Calculated properties

r2SCAN gives a C substitutional on O neighboring an In substitutional on Hf in monoclinic HfO2 (space group P21/c) (charge +3, on the O site with 3 Hf at 2.04 to 2.14 Å, atom: C with 3 O at 1.40 to 1.45 Å, 1 In at 2.15 Å and 2 Hf at 2.77 to 2.82 Å, part of the defect) a net Bader charge on C in the ground state of 1.27 e.